Simulation summary

LiTiN3 [R-3m], element: N by DFT (r2SCAN) → mean screening shift of the N 1s core level 1.26 eV